First-principles data

GeSbTe [Pnna, no. 52] by r²SCAN+rVV10 → bulk over shear modulus 1.97, longitudinal sound speed 2.74 km/s, transverse sound speed 1.51 km/s, mean sound speed 1.68 km/s, Debye temperature 157 K, minimum lattice thermal conductivity 0.31 W/(m K)
Ba2AuN [R-3m] by r²SCAN+rVV10 → formation energy -0.69 eV/atom
Li3Ni2OsO6 [C2/m, no. 12] by r²SCAN+U → electron mass (along a) 1.2 m_e, electron mass (along b) 1.3 m_e
BaAgIn4 [Cmcm, no. 63] by DFT-r2SCAN → formation energy -0.37 eV/atom
NiVSe4 [P2/m, no. 10] by r²SCAN+rVV10 → states at the Fermi level per eV per atom of its element (Ni 3d) 0.20, states at the Fermi level per eV per atom of its element (V 3d) 0.76, states at the Fermi level per eV per atom of its element (Se 4p) 0.31
LaNi2SnAs [P4/nmm] by DFT-r2SCAN → states at the Fermi level 0.69 per eV per atom
Au2CuIn [I-4m2, no. 119] by DFT-r2SCAN → states at Fermi level with spin-orbit coupling 0.28 per eV per atom
Sr2GaNbO6 [Fm-3m] by DFT-r2SCAN → field gradient Vzz (Sr) 0.00 ×10²¹ V/m², field gradient Vzz (Ga) 0.00 ×10²¹ V/m², field gradient Vzz (Nb) 0.00 ×10²¹ V/m², field gradient Vzz (O) 3.13 ×10²¹ V/m², field gradient's asymmetry (O) 0.00, quadrupole coupling size (O) 1.94 MHz
Sr2Ni4ZnGe3 [P-4m2] by DFT-r2SCAN → colour CIELAB (L*) 81, colour CIELAB (a*) -3, colour CIELAB (b*) 11, colour CIELAB (C*) 12
Rh2IrO6 [P4_2/mnm, no. 136] by DFT-r2SCAN → cohesive energy with spin-orbit coupling 4.77 eV/atom
LaAuGa6 [P4/mmm, no. 123] by DFT-r2SCAN → states at Fermi level with spin-orbit coupling 0.22 per eV per atom
C5H2Cl2N4 [P2_12_12_1, no. 19] by r²SCAN+rVV10 → mean Bader charge (C) 0.97 e, mean Bader charge (H) 0.36 e, mean Bader charge (N) -1.29 e, mean Bader charge (Cl) -0.19 e